According to r²SCAN-D4//rev-vdW-DF2, solid Cd(diglyme)(hfac)2 (crystalline molecular solid, P1̄ symmetry, primitive-cell Z = 4) (remark: the same calculation in rev-vdW-DF2 missed its lab check on differences between like compounds; melting and decomposition are ignored; this method overstates metal-organics' vapor pressures, on average over tenfold) has a log10 of the vapor pressure in Pa (25 °C) of -2.2, a log10 of the vapor pressure in Pa (75 °C) of 0.9, a log10 of the vapor pressure in Pa (125 °C) of 3.3, a log10 of the vapor pressure in Pa (175 °C) of 5.1 and a sublimation temperature at a vapor pressure of 1 Torr of 372 K.
According to r²SCAN+rVV10//rev-vdW-DF2, solid C16H41N3Si3 (SMILES CC(C)N=C(N(C(C)C)[Si](C)(C)C)N([Si](C)(C)C)[Si](C)(C)C) (crystalline molecular solid, P1̄ symmetry, primitive-cell Z = 2) (remark: the same calculation in rev-vdW-DF2 missed its lab check on differences between like compounds; melting and decomposition are ignored) has a log10 of the vapor pressure in Pa (25 °C) of -3.1, a log10 of the vapor pressure in Pa (100 °C) of 0.8, a log10 of the vapor pressure in Pa (150 °C) of 2.6, a log10 of the vapor pressure in Pa (200 °C) of 4.1 and a sublimation temperature at a vapor pressure of 1 Torr of 408 K.